First-principles data

Compound, Case, Functional, Remark, Result
"Lu/Nb co-substituted Pca2₁ Hf0.5Zr0.5O2 (Lu on 12.5% of cation sites, Nb on 12.5% of cation sites)", "stress-free, single Hf12Zr12Lu4Nb4O64 special quasirandom structure, collective polarization reversal through the Pbcm intermediate with oxygen crossing the cation planes", r2SCAN+rVV10, -, volume per cation site (at the transition state) 32.85 Å³; calculated band gap (at the transition state) 3.43 eV
"yttrium-substituted ZrO2 in the ferroelectric o-phase (Pca21) with a cation doping level of 6.25%, a compensating vacancy concentration of 1.56% of O sites and sequential dopant filling of adjacent (001) cation layers", "Pbcm-mediated uniform switching, O displaced through the metal planes, Zr30Y2O63 supercell, no external stress", r2SCAN+rVV10, -, volume per cation site (at the transition state) 33.41 Å³; calculated band gap (at the transition state) 3.41 eV
"Sc-doped, O-deficient Pca2_1 HfO2 with Sc on 6.25% of cation sites and O vacancies on 1.56% (charge-compensating) plus 1.56% (uncompensated) of the O sites", "zero stress, one Hf30Sc2O62 SQS supercell, coherent switching path through the t-phase", r2SCAN+rVV10, -, volume per cation site (at the transition state) 33.04 Å³; calculated band gap (at the transition state) 1.78 eV
"Ta,N-codoped polar orthorhombic HfO2 (Pca2₁) with Ta on 6.25% of cation sites and N on 3.12% of anion sites", "zero pressure, single Hf30Ta2O62N2 SQS realization, lowest switching path found with all atoms free to move independently, 32 f.u.", r2SCAN+rVV10, -, volume per cation site (at the transition state) 32.77 Å³; calculated band gap (at the transition state) 4.06 eV
wurtzite-type AlN with lithium substituted on 8.33% and titanium on 16.7% of the cation sites, "stress-free, Al36Ti8Li4N48 SQS supercell, one configuration", r2SCAN+rVV10, -, volume per cation site 21.41 Å³; c/a ratio 1.571; mean internal parameter u 0.3859
wurtzite GaN with Gd on 33.3% of the cation sites, "(0001) film at +3% biaxial strain, one quasi-random Ga32Gd16N48 cell", r2SCAN+rVV10, -, volume per cation site 27.66 Å³; c/a ratio 1.482; mean internal parameter u 0.4012; mean in-plane stress (positive if tensile) 6.6 GPa
P42/nmc-phase ZrO2 whose cation sites are 12.5% V and whose anion sites are 6.25% N, "stress-free, Zr28V4O60N4 SQS supercell, one configuration", r2SCAN+rVV10, "the tetragonal cell is distorted, and is tetragonal only on average", volume per cation site 33.61 Å³
polar Pca2₁ ZrO2 containing Sc on 6.25% of cation sites together with compensating O-site vacancies on 1.56% of O sites, "in-plane lattice fixed to the polar phase's (001) plane at +3% biaxial strain, most stable orientation of this phase, one Zr30Sc2O63 special quasirandom structure", r2SCAN+rVV10, -, volume per cation site 35.09 Å³; mean in-plane stress (positive if tensile) 8.4 GPa
"wz-AlN with La on 8.33% of all cation sites, added plane by plane to adjacent (0001) layers", "stress-free conditions, Al44La4N48 computational cell, concerted polarization reversal of the whole cell via the layered hexagonal geometry", r2SCAN+rVV10, -, volume per cation site (at the transition state) 21.36 Å³; c/a ratio (at the transition state) 1.292; calculated band gap (at the transition state) 2.40 eV
polar Pca2₁ Hf0.5Zr0.5O2 containing Sr on 9.38% of cation sites together with compensating O-site vacancies on 4.69% of O sites, "stress-free, Zr15Hf14Sr3O61 SQS supercell, one configuration", r2SCAN+rVV10, -, volume per cation site 34.53 Å³; mean polar displacement of the anions from their fluorite sites 0.231 Å
"Y,F-codoped polar orthorhombic HfO2 (Pca2₁) with Y on 6.25% of cation sites and F on 3.12% of anion sites", "zero stress, one Hf30Y2O62F2 SQS supercell, coherent switching path through the t-phase", r2SCAN+rVV10, the tetragonal structure is distorted, volume per cation site (at the transition state) 33.59 Å³; calculated band gap (at the transition state) 5.13 eV
polar Pca2₁ Hf0.5Zr0.5O2 containing Ca on 3.12% of cation sites together with compensating O-site vacancies on 1.56% of O sites, "(111) film under -1% biaxial strain, one quasirandom Zr16Hf15CaO63 supercell, lowest of the unconstrained polarization-reversal paths found, 32 f.u. reversed", r2SCAN+rVV10, -, volume per cation site (at the transition state) 33.63 Å³; calculated band gap (at the transition state) 4.09 eV